Calculated properties

- HoCoGa$_5$ (P4/mmm): r2SCAN density 8.12 g/cm³, energy above competing phases -6 meV/atom, states at Fermi level 0.25 per eV per atom
- La2Ta2O7Cl2 (P42/m): r2SCAN density 6.47 g/cm³, energy above competing phases 66 meV/atom, cohesive energy 6.81 eV/atom